Calculated properties

* In4 N12 P6 S1 (Cm, #8): HSE ion-clamped dielectric constant 5.23, refraction index 2.29, Δn 0.096, normal-incidence reflectance below the band gap 0.153, electronic polarisability 43.4 Å³ per formula unit
* Ba2 Cd1 Te3 (Pnma, #62): r2SCAN and r2SCAN+rVV10 ion-clamped dielectric constant 6.48, ε_ion 6.32, refraction index 2.55, Δn 0.031, normal-incidence reflectance below the band gap 0.190, electronic polarisability 34.6 Å³ per formula unit